Calculated properties

| Crystal | Case | Functional | Remark | Result |
|---|---|---|---|---|
| GeF₃-H + HO₂⁻ reaction (Ge–H oxidation in water) | 3 additional explicit water molecules, 1 M etchant, stepwise oxidation | ωB97M-V/SMD//B3LYP-D4 | this method missed its lab check | electronic energy of the fourth transition state relative to the separated reactants (2 H transfers) -79.1 kJ/mol; ΔE(INT4, adduct) vs. separated reactants -83.7 kJ/mol; ΔE_elec of the product complex vs. separated reactants -531.6 kJ/mol |
| NH₃-assisted hydrolysis of the Si–N bond in the silicon nitride cluster model SiF₃-NHSiH₃ in aqueous solution | 3 additional explicit water molecules, 1 M etchant, associative mechanism | ωB97M-V/SMD//B3LYP-D4 | this method missed its lab check | electronic energy of TS4 (H transfer) relative to the separated reactants -72.4 kJ/mol; ΔE(INT4, adduct) vs. separated reactants -79.1 kJ/mol; electronic energy of the fifth transition state (Si–N bond breaking) relative to the isolated reactants -75.0 kJ/mol; ΔE_elec of the product complex vs. separated reactants -133.4 kJ/mol |
| the aqueous cleavage of the Ge-Sn bond of GeF3-SnH3 (a cluster model of GeSn) by OH⁻ | 3 further explicit waters, etchant at 1 mol/L, associative path | ωB97M-V/SMD//B3LYP-D4 | this method missed its lab check | electronic energy of TS4 (H transfer) relative to the separated reactants -20.7 kJ/mol; ΔE_elec of the product complex vs. separated reactants -117.4 kJ/mol |
| Si–Ge bond-breaking step for Si(OSiH₃)(GeH₃)₂-GeH₃ + HF₂⁻ in aqueous solution (cluster model of the SiGe underlying the native oxide) | 3 additional explicit water molecules, 1 M etchant, associative mechanism | ωB97M-V/SMD//B3LYP-D4 | this method missed its lab check | electronic energy of the fourth transition state relative to the separated reactants (2 H transfers) -12.3 kJ/mol; ΔE_elec of the product complex vs. separated reactants -138.9 kJ/mol |
| aqueous cleavage of the Si-Si bond of SiH(OSiH3)2-SiH3 (a cluster model of silicon's native oxide) by F⁻ | 3 additional explicit water molecules, 1 M etchant, associative mechanism | ωB97M-V/SMD//B3LYP-D4 | this method missed its lab check | electronic energy of TS4 (H transfer) relative to the separated reactants -22.5 kJ/mol; ΔE_elec of the product complex vs. separated reactants -169.0 kJ/mol |
| Si–O bond cleavage in SiF₃-OSi(OH)₃ (SiO₂ cluster model) by OH⁻ and N(CH₃)₄⁺ in aqueous solution | 3 additional explicit water molecules, 1 M preassociated etchant, associative pathway | ωB97M-V/SMD//B3LYP-D4 | this method missed its lab check; the vibrations don't confirm a saddle | ΔE_elec of TS4 (Si–O cleavage) vs. separated reactants -131.8 kJ/mol |
| the aqueous cleavage of the Si-O bond of SiF3-OSi(OH)3 (a cluster model of SiO2) by H3PO4 with H3O⁺ | 3 further explicit waters, etchant at 1 mol/L, its parts already together, associative path | ωB97M-V/SMD//B3LYP-D4 | this method missed its lab check | ΔE_elec of TS4 (Si–O cleavage) vs. separated reactants -23.2 kJ/mol; ΔE_elec of the product complex vs. separated reactants -47.5 kJ/mol |
| Si–O bond breaking mediated by two HF in the SiO₂ model compound Si(OH)F₂-OSiH₃ in water | 3 additional explicit water molecules, 1 M preassociated etchant, associative pathway | ωB97M-V/SMD//B3LYP-D4 | this method missed its lab check | electronic energy of the fourth transition state relative to the separated reactants (Si-F forms and H transfer) -41.1 kJ/mol; ΔE(INT4, adduct) vs. separated reactants -76.8 kJ/mol; electronic energy of the fifth transition state relative to the separated reactants (H transfer) -76.9 kJ/mol; electronic energy of adduct intermediate I5 measured from the separated-reactant limit -88.5 kJ/mol; electronic energy of the sixth transition state relative to the separated reactants (Si-O breaks and H transfer) -55.5 kJ/mol; ΔE_elec of the product complex vs. separated reactants -86.2 kJ/mol |
| Si–O bond cleavage in SiF₃-OSiH₃ (a cluster model of SiO₂) by F⁻ in aqueous solution | 3 additional explicit water molecules, 1 M etchant, associative mechanism | ωB97M-V/SMD//B3LYP-D4 | this method missed its lab check | ΔE_elec of TS4 (Si–O cleavage) vs. separated reactants -80.4 kJ/mol; ΔE_elec of the product complex vs. separated reactants -97.3 kJ/mol |
| acid attack by aqueous H₃O⁺ on the silicon nitride model cluster Si(NH₂)₂F-NH₂ with hydrolysis of its Si–N bond | 3 additional explicit water molecules, 1 M etchant, associative mechanism | ωB97M-V/SMD//B3LYP-D4 | this method missed its lab check; the vibrations don't confirm a saddle | electronic energy of the fourth transition state relative to the separated reactants (Si-O forms) -133.7 kJ/mol |
| the aqueous oxidation of the Ge-Te bond of GeH2(OH)-TeGeH3 (a cluster model of GeTe) by H2O2 | 3 further explicit waters, etchant at 1 mol/L, multistep oxidation | ωB97M-V/SMD//B3LYP-D4 | this method missed its lab check | electronic energy of the fourth transition state relative to the separated reactants (2 H transfers) -164.9 kJ/mol; electronic energy of the fourth intermediate relative to the separated reactants (with the bond whole after the oxidant has split) -194.3 kJ/mol; electronic energy of the fifth transition state relative to the separated reactants (Ge-O forms, Ge-Te breaks and Te-O breaks) -175.0 kJ/mol; ΔE_elec of the product complex vs. separated reactants -276.5 kJ/mol |
| aqueous-phase Zr–O bond scission in the ZrO₂ cluster model Zr(OH)₃-OZr(OH)₃ by HO₂⁻ without O–O cleavage in the anion | 3 added explicit waters, c(etchant) = 1 mol/L, via initial addition of the new group to the metal | ωB97M-V/SMD//B3LYP-D4 | this method missed its lab check; includes the metal's uptake of water; the metal may hold too few waters; forms with a further bridge, which can be much lower, were left out | electronic energy of the fourth transition state relative to the separated reactants (2 H transfers) -160.5 kJ/mol; electronic energy of the fourth intermediate relative to the separated reactants (with the bond whole and a new group other than water on the metal) -206.5 kJ/mol; electronic energy of the fifth transition state (Zr–O bond breaking) relative to the isolated reactants -160.4 kJ/mol; ΔE_elec of the product complex vs. separated reactants -161.9 kJ/mol |
| Si–N bond rupture upon H₃PO₄ attack on the silicon nitride model compound SiF₃-NH₂ in aqueous media | 3 additional explicit water molecules, 1 M etchant, associative mechanism | ωB97M-V/SMD//B3LYP-D4 | this method missed its lab check | electronic energy of the fourth transition state relative to the separated reactants (Si-N breaks and 4 H transfers) -62.6 kJ/mol; ΔE_elec of the product complex vs. separated reactants -148.9 kJ/mol |
| HF₂⁻-mediated Si–Si scission of SiH₂(OH)-Si(SiH₃)₂GeH₃ (a cluster representing SiGe) in aqueous medium | 3 additional explicit water molecules, 1 M etchant, associative mechanism | ωB97M-V/SMD//B3LYP-D4 | this method missed its lab check | electronic energy of TS4 (H transfer) relative to the separated reactants -17.3 kJ/mol; ΔE_elec of the product complex vs. separated reactants -164.0 kJ/mol |
| splitting of the silicon model compound SiH₂(OH)-SiF₃ at the Si-Si bond by the F⁻ anion in water | 3 additional explicit water molecules, 1 M etchant, associative mechanism | ωB97M-V/SMD//B3LYP-D4 | this method missed its lab check | electronic energy of the fourth transition state relative to the separated reactants (Si-O forms and H transfer) -62.6 kJ/mol; ΔE_elec of the product complex vs. separated reactants -144.4 kJ/mol |
| the aqueous cleavage of the Si-N bond of SiF3-NHSiH3 (a cluster model of silicon nitride) by water (helped by ethylenediamine) | 3 further explicit waters, etchant at 1 mol/L, associative path | ωB97M-V/SMD//B3LYP-D4 | this method missed its lab check | electronic energy of TS4 (H transfer) relative to the separated reactants -78.6 kJ/mol; ΔE(INT4, adduct) vs. separated reactants -87.9 kJ/mol; electronic energy of the fifth transition state (Si–N bond breaking) relative to the isolated reactants -83.1 kJ/mol; ΔE_elec of the product complex vs. separated reactants -143.2 kJ/mol |